Calculated properties

Formula & System & Theory & W–Cl separation for the bond that undergoes scission in the reaction [angstrom] & Mayer bond index of the W-Cl bond that the reaction cleaves & W-Ge internuclear distance for the bond formed in going from reactants to products [angstrom] & Bond order (Mayer) of the W–Ge bond formed on going from reactants to products & Ge-Cl internuclear distance for the bond formed in going from reactants to products [angstrom] & Bond order (Mayer) of the Ge–Cl bond formed on going from reactants to products \\
\hline
gas-phase pre-insertion complex of WCl5 and GeH2 leading to W(GeH2Cl)Cl4 & multiplicity: doublet & ωB97X-D3(BJ) & 2.46 & 0.61 & 3.15 & 0.23 & 2.36 & 0.60 \\